aluminum substituted for titanium at the (113) twin boundary in C54-structured TiSi2, areal solute density 1/0.72 nm⁻², indices referred to a cell with a < b < c / RPBE (remark: not checked against measurements) / impurity segregation energy at the most favourable site with respect to a substitutional lattice site in bulk TiSi2 (negative = exothermic) -1.26 eV